Calculated properties

Q: What does DFT (r2SCAN) give for a (0001)-oriented surface of rhombohedral AsHf₄Ir₂Pd₂SbSn₂ (space group R3m, no. 160)?
A: The E_surf is 1.78 J/m^2.

Task: estimate the DFT (r2SCAN) result for the neutral Ni vacancy in tetragonal Al₂NiPdSi₂ (space group P-4m2, no. 115) (Ni-rich).
Answer: defect formation enthalpy ΔHf 2.14 eV

Task: estimate the DFT (r2SCAN) result for a (001)-oriented surface of tetragonal As₂Co₄FeMn₃ (space group I4/mmm, no. 139).
Answer: E_surf 0.77 J/m^2

Task: estimate the a search for surface states (r²SCAN) result for monoclinic BaClFGa₂Ge₂Mg₃O₁₀ (space group P2₁, no. 4).
Answer: computed energy range of the band gap covered by surface states 0.33 eV, computed band gap narrowing due to occupied surface states 0.33 eV and computed extension of empty surface states into the gap from the conduction band edge 0.00 eV

Q: What does DFT (r2SCAN) give for rhombohedral C₄O₂Ti₅ (space group R-3m, no. 166)?
A: The computed E_gap is 0.00 eV.

Q: What does r²SCAN+rVV10 give for tetragonal Be₃Ca₄F₁₂O₄Se (space group P-4, no. 81)?
A: The shear modulus is 47 GPa and the E is 122 GPa.

Q: What does hybrid DFT (HSE06) give for orthorhombic Lu₂O₁₅Ti₆ (space group Cmmm, no. 65)?
A: The mean atomic volume is 11.5 Å³/atom.

Task: estimate the DFT (r2SCAN) result for trigonal Al₃Cu₂Pd (space group P-3m1, no. 164).
Answer: calculated density 6.52 g/cm3, E_hull (compound itself excluded from the hull) 24 meV per atom, atomisation energy per atom 4.23 eV atom⁻¹ and DOS at EF 0.17 per eV per atom

Task: estimate the DFT (r2SCAN) result for IrCuGa3 (space group P3m1).
Answer: mean atomic volume 15.5 Å³/atom

Task: estimate the r²SCAN+rVV10 result for LaPr2AlN4 (space group Ima2).
Answer: compression modulus 112 GPa

Q: What does r²SCAN+rVV10 give for a (100)-oriented surface of cubic Ba₂HfO₆Pd (space group Fm-3m, no. 225)?
A: The E_surf is 1.65 J/m^2.

Q: What does r²SCAN+rVV10 give for orthorhombic CsGaHfSi₉Te₂Ti₄Zr (space group Pmm2, no. 25)?
A: The shear modulus is 73 GPa and the E is 176 GPa.

Q: What does DFT (PBEsol) give for tetragonal Ga₃Rh₄Sn (space group P4/mmm, no. 123)?
A: The formation energy is -0.61 eV atom⁻¹.

Task: estimate the DFT (r2SCAN) result for orthorhombic BaO₄Tm₂ (space group Cmcm, no. 63).
Answer: self-trapped hole (STH) binding energy 0.66 eV and STH level depth 1.77 eV

Task: estimate the hybrid DFT (HSE06) result for Lu4Hf3S12 (space group C2/m).
Answer: computed E_gap 2.32 eV

Q: What does DFT (r2SCAN) give for tetragonal C₈Mo₃Ta₄ (space group I4/mmm, no. 139)?
A: The net magnetization is 0.00 μB/atom.